Formula; Case; Method; Remark; Arrhenius activation energy of the reaction from the adsorbed state (250 °C) [eV]; Log10 of the rate constant of the reaction from the adsorbed state in s⁻¹ (250 °C); Log10 of the reverse rate constant in s⁻¹ (250 °C); Log10 of the reaction probability per collision (250 °C)
amorphous SiO₂ with 4.1 OH/nm²; reaction Mo(CO)6 → Mo(CO)5* + CO, lateral cell area 1.45 nm², under 10 Pa of gas; transition-state theory on ωB97M-V//r2SCAN+rVV10; "r2SCAN+rVV10 missed its lab check on sticking probabilities; one patch of a glass that a learned potential made; the slab has a lower form"; 0.98; 3.8; 8.9; -7.3
β-phase Si₃N₄(0001) covered by 6.0 OH and 6.0 NH per nm²; reaction O-H* + Ru(EtCp)(NC4H4) → O-Ru(EtCp)* + pyrrole (Ru(EtCp)(NC4H4) = (ethylcyclopentadienyl)(pyrrolyl)ruthenium), lateral cell area 1.50 nm², under 10 Pa of gas; transition-state theory on optB88-vdW//r2SCAN+rVV10; "r2SCAN+rVV10 missed its lab check on sticking probabilities; the slab has a lower form"; 1.08; 2.7; 9.8; -6.6